First-principles data

| compound | symmetry | case | method | remark | result |
|---|---|---|---|---|---|
| Sc3Zn2In | P4/mmm | Mg substituting for In, 25% Mg | r2SCAN | - | density of states within about 0.4 eV of the Fermi level 0.692 states/eV per atom |
| L10 AlTi | - | - | r2SCAN | - | density of states within about 0.4 eV of the Fermi level 0.807 states/eV per atom |
| Sr3Ga2GeSi | C2 | Zn substituting for Ge, 1 in 5 | HSE06 | - | density of states within about 0.4 eV of the Fermi level 0.258 states/eV per atom |
| CuFe2Sc5 | Fmmm | Au_Cu center, 1-in-4 replacement | PBEsol | - | density of states within about 0.4 eV of the Fermi level 1.104 states/eV per atom |
| BiPd2Sr | R-3m | - | PBEsol | doubtful | density of states within about 0.4 eV of the Fermi level 0.474 states/eV per atom |
| ordered MgHf0.5Zr0.5Rh2 | P4/mmm | Ta_Hf center, 1-in-4 replacement | HSE06 | - | density of states within about 0.4 eV of the Fermi level 0.239 states/eV per atom |
| Ca2Pt3PdSi4 | C222 | neutral Pd-on-Pt antisite (4-fold site), 30-atom cell | HSE06 | - | density of states within about 0.4 eV of the Fermi level 0.336 states/eV per atom |
| AlCoSi | F-43m | - | HSE06 | - | density of states within about 0.4 eV of the Fermi level 0.491 states/eV per atom |
| CoSi3Zr3 | C2/m | Mo_Zr center (7-fold site), 1-in-18 replacement | BLYP | - | density of states within about 0.4 eV of the Fermi level 0.569 states/eV per atom |
| NiIn5 | I4/mcm | Pb substituting for In (10-fold site), 1 in 20 | r2SCAN+SOC | doubtful | density of states within about 0.4 eV of the Fermi level 0.314 states/eV per atom |
| AgZr2 | I4/mmm | Au_Ag center, 1-in-9 replacement | PBEsol | - | density of states within about 0.4 eV of the Fermi level 0.768 states/eV per atom |
| Au12CrIn3 | P4/mmm | Ag_In center (site 1 of 2), 1-in-6 replacement | r2SCAN+rVV10 | - | density of states within about 0.4 eV of the Fermi level 0.330 states/eV per atom; spin polarisation near the Fermi level 1.30 %; net spin moment of the cell 8.874 μB; largest spin moment on one atom 4.020 μB |
| Au8CaNi4 | C2/m | Ga_Au center (14-fold site), 1-in-16 replacement | r2SCAN+SOC | - | density of states within about 0.4 eV of the Fermi level 0.705 states/eV per atom |
| Pt6PdSn | P4/mmm | - | LDA | - | density of states within about 0.4 eV of the Fermi level 1.017 states/eV per atom |
| Te12Th7 | P-6 | C_i^{0} center, 38-site supercell | r2SCAN-L | - | density of states within about 0.4 eV of the Fermi level 0.265 states/eV per atom |
| HfN5Ti5 | C2/m | Zr_Ti center (site 1 of 3), doped with 6.67% zirconium | PBEsol | - | density of states within about 0.4 eV of the Fermi level 0.455 states/eV per atom |